Computed values

crystal & case & method & remark & C_Q (e²qQ/h) of ¹⁷O [MHz] \\
\hline
melt-quenched amorphous InGaZnO4 (quench rate 3 K/ps) & O atom (bonded to 1 In, 1 Ga and 2 Zn; 3.81 Å from the defect) at interstitial H (charge -1; as H on metal; nearest metals Zn at 1.8 Å, In at 2.0 Å, In at 2.4 Å, Ga at 2.7 Å and Ga at 2.7 Å) & LAK on r²SCAN geometries & such values missed their lab check; a learned potential made the glass; usually not the lowest form at this charge & -2.73 \\